Calculated properties

When the (Ga_In–Mg_In) defect complex in bixbyite indium oxide (charge 0, spin 1/2, on the In site with 6 O at a mean 2.18 Å and the In site with 6 O at a mean 2.19 Å, about C1 symmetry, nucleus: In with 6 O at 2.13 to 2.29 Å, 4.7 Å from the atom with the most spin) is calculated with HSE06 (remark: a lower, rearranged state exists), the indium-115 quadrupole coupling constant eQV_zz/h is -85.7 MHz, the quadrupolar asymmetry parameter ηQ is 0.39, the Voronoi spin population of the atom is 0.001 electrons, the local s-channel spin population (PAW-sphere projection) is -0.002 electrons and the d contribution to the site's PAW-sphere spin magnetisation is 0.003 electrons.
We ran PBEsol on HSE06 geometries on the (In_Ga–Fᵢ) defect complex in wurtzite gallium nitride (charge 0, spin 1/2, about C1 symmetry, nucleus: In with 4 N at 2.12 to 2.14 Å, part of the defect, 3.44 Å from the atom with the most spin) (remark: this charge is never the stable one; the sign means little, as η is near 1) and found that its indium-115 quadrupole coupling constant eQV_zz/h is 80.2 MHz.
When the (In_Ga–Zn_Ga) defect complex in beta-gallium oxide [C2/m, No. 12] (charge 0, spin 1/2, on the Ga site with 4 O at a mean 1.84 Å and the Ga site with 6 O at a mean 2.00 Å, about Cs symmetry, nucleus: In with 6 O at 2.07 to 2.20 Å, part of the defect, 3.7 Å from the atom with the most spin) is calculated with DD-PBE0 on HSE06 geometries, the indium-115 quadrupole coupling constant eQV_zz/h is 123 MHz and the Voronoi spin population of the atom is 0.000 electrons.
We ran PBEsol on HSE06 geometries on Li on Zn's site next to W on In's site in InGaZnO4 [P2/m] (Ga and Zn ordered in rows, charge 0, spin 1, on the In site with 6 O at a mean 2.19 Å, about C1 symmetry, nucleus: In with 6 O at 2.14 to 2.24 Å, 3.35 Å from the atom with the most spin) (remark: sensitive to the k-mesh) and found that its indium-115 quadrupole coupling constant eQV_zz/h is 150 MHz and its Voronoi spin population of the atom is 0.027 electrons.